DFT results

formula & symmetry & functional & result \\
\hline
antiperovskite Mn$_3$NSn & - & r2SCAN & G-modulus 59.4 GPa; Young's modulus (Y) 146 GPa; Poisson's coefficient ν 0.23; ρ$_{calc}$ 7.24 g/cm³; bulk modulus (K) 90.1 GPa; universal anisotropy factor A$_U$ 0.18 \\
As$_2$CaO$_6$Rb$_3$ & No. 164 & HSE06 & calculated E$_g$ (one spin channel) 5.08 eV \\